DFT results

- rhombohedral PbSnSSe (R3m, No. 160): WC (remark: doubtful: it includes the strain energy of another functional's geometry) ΔE_f -0.5 eV atom⁻¹
- trigonal Mg3Cd3Se2Te4 (P3m1, No. 156): PBEsol+D3(BJ) (remark: doubtful: it includes the strain energy of another functional's geometry) ΔE_f -0.6 eV atom⁻¹
- monoclinic Cd3Sc3As3SeS2 (Cm, No. 8): mBEEF enthalpy of mixing ΔH_mix from the R3m end members CdScAsS and CdScAsSe -0.099 meV/atom
- orthorhombic Fr2Se3 (francium selenide) (Cmc2_1, No. 36): r2SCAN (remark: doubtful) mean electronic dielectric constant ε_∞ 4.353, orientationally averaged refractive index in the long-wavelength limit 2.086
- rhombohedral Y2CrN (yttrium chromium nitride) (R-3m, No. 166): MS-B86bl total magnetic moment per atom 0.8 μ_B/atom
- YZr2Ni2 (I4/mmm): r²SCAN+rVV10 ΔE_f -0.2 eV atom⁻¹
- tetragonal BaCuSn3 intermetallic (I4mm, No. 107), +1% biaxial strain in the (100) plane: r2SCAN average volume per atom 27 Å3/atom
- monoclinic Ba2Nb2O7 (barium niobium oxide) (C2/m, No. 12): optB86b-vdW calculated band-gap energy 4.3 eV
- tetragonal BeZnS2 (beryllium zinc sulfide) (I-42d, No. 122): PET-MAD-S 1.6 (machine-learned potential) lowest zone-centre optic mode frequency (negative when imaginary) 116.5 cm-1, directionally averaged lattice thermal conductivity κ_L at 300 K 19.68 W m-1 K-1, lattice thermal conductivity perpendicular to the c axis at 300 K 19.96 W m-1 K-1, c-axis κ_lat at 300 K 19.12 W m-1 K-1, mean κ_lat of the monoisotopic crystal at T = 300 K 20.96 W m-1 K-1
- tetragonal Ti2MoNi intermetallic (P4/mmm, No. 123): PBEsol near-Fermi-level density of states (DOS, window half-width ≈ 0.2 eV) 0.922 states/eV per atom, shear modulus (VRH average) 50.43 GPa, isotropic Young's modulus in the Voigt–Reuss–Hill (VRH) scheme 138.0 GPa, elastic tensor component C11 255.8 GPa, elastic tensor component C12 163.6 GPa, elastic tensor component C13 111.9 GPa
- tetragonal MgNi2Al intermetallic (P4/mmm, No. 123), +0.75% uniaxial strain along [110]: WC near-Fermi-level density of states (DOS, window half-width ≈ 0.2 eV) 0.536 states/eV per atom, average v_F 4.927 10⁵ m/s
- orthorhombic K2VI3F (Immm, No. 71): MS1 total magnetic moment per atom 0.4 μ_B/atom
- rhombohedral Fe7Co intermetallic (R-3m, No. 166): PBEsol+DMFT largest persistent d-electron local moment in the paramagnet 2.113 Bohr magnetons, largest equal-time local magnetic moment of any d shell 2.517 Bohr magnetons
- Mg5Cu3 (Cmmm): PBEsol near-Fermi-level density of states (DOS, window half-width ≈ 0.2 eV) 0.297 states/eV per atom
- BaSrPd2P2 (P-3m1): revTPSS average volume per atom 23 Å3/atom
- rhombohedral Ti3C2 (titanium carbide) (R-3c, No. 167): MACE-MPA-0 (machine-learned potential) average volume per atom 12 Å3/atom
- monoclinic AsFCl2 (Cm, No. 8): HSE06+D3(BJ) (remark: doubtful: it relaxed to a cell whose proportions differ from the given one's by over 8%) bulk modulus K 7 GPa
- orthorhombic W2Co3Al intermetallic (Cmmm, No. 65), on the lattice of Ti2Co3Al: PBEsol total magnetic moment per atom 0.1 μ_B/atom
- orthorhombic BaLuCuSe3 (barium lutetium copper selenide) (Cmcm, No. 63): SG4 ΔE_f -1.6 eV atom⁻¹
- monoclinic magnesium metastannate (P2_1/m, No. 11), on the lattice of MgGeO3: GW (G0W0 from r²SCAN) calculated band-gap energy 3.9 eV [expt.: MgSnO3 (phase not stated): optical gap = 3.38 eV (film, direct allowed, spray-deposited from 1:1 Mg:Sn solution, annealed at 500 C, Tauc plot)]
- orthorhombic BiSbOSe2 (Cmc2_1, No. 36): PBEsol directionally averaged hole effective mass (harmonic mean) 0.462 m_0, highest Γ-point phonon frequency of the simulation cell 389.0 cm-1
- triclinic HgGaAlTe3Se (P1, No. 1): PBEsol (remark: doubtful) static ε_r 14
- hexagonal KCaAt3 (P6_3/mmc, No. 194): HLE17 average electron effective mass 1.06 m_0
- ZnPbHg2SeTe3 (Pmm2): M05-2X calculated band-gap energy 2.5 eV
- RuNiPt2 (Fm-3m): PBEsol average volume per atom 14 Å3/atom
- triclinic BaCu2GeS3Se (P1, No. 1): r2SCAN average volume per atom 23 Å3/atom
- trigonal Co2Zn2Ge (cobalt zinc germanide) (P-3m1, No. 164): TM average volume per atom 13 Å3/atom
- rhombohedral SrIn2P2 (strontium indium phosphide) (R-3m, No. 166): r2SCAN calculated smallest direct gap 0.633 eV
- monoclinic SrCaYAgSe4 (P2/m, No. 10), +1.6% biaxial strain in the (001) plane: r2SCAN (remark: without LO-TO splitting) highest phonon wavenumber at q = 0 (without LO–TO splitting) 221 cm-1
- tetragonal Hf3PtCu2 intermetallic (P4/mmm, No. 123): r2SCAN ΔE_f -0.4 eV atom⁻¹
- tetragonal CaZr2Pt2 intermetallic (I4/mmm, No. 139): HSE06 elastic tensor component C33 146.0 GPa, elastic tensor component C44 32.86 GPa, Poisson's ratio (Hill) 0.341, v_L (polycrystal) 4.369 km s⁻¹, polycrystalline shear wave velocity 2.145 km s⁻¹, Debye temperature from elastic wave velocities 252.2 K
- tetragonal MgAl2GeN4 (I-42m, No. 121): WC (remark: doubtful: it includes the strain energy of another functional's geometry) ΔE_f -1.0 eV atom⁻¹